First-principles data

At the HSE06 ΔSCF on r2SCAN geometries level, a metal with a share of the trapped electrons at an O vacancy holding one H (charge -1; with two electrons trapped on metals) in amorphous InGaZnO4 of low density (5.53 g/cm³) (remark: not checked against measurements; a learned potential made the glass; some sites may ionize in a larger cell; some sites aren't minima in HSE06; some sites include a lasting rearrangement of the glass; most sites are probably less stable than at charge +1) shows a 1σ width of the In 3d core-level shift (CLS) distribution for the 26 sites where that species is In of 0.32 eV and a 1σ width of the Zn 2p core-level shift (CLS) distribution for the 10 sites where that species is Zn of 0.46 eV.